First-principles data

According to revM06, chalcopyrite CdSiAs2 (I-42d) (-2.25% biaxial strain in the (100) plane) has a calculated electronic band gap of 2.9 eV. In the lab, unstrained CdSiAs2 (chalcopyrite, I-42d) shows a band gap of 1.55 eV (at Γ).
According to DFT-r2SCAN, Nb4Ga2BC (P-31m) has an a-axis lattice constant of 5.480 Å, a c-axis length of 13.62 Å, a calculated density of 7.509 g/cc and a nearest-neighbor distance averaged over all atoms of 2.351 Å.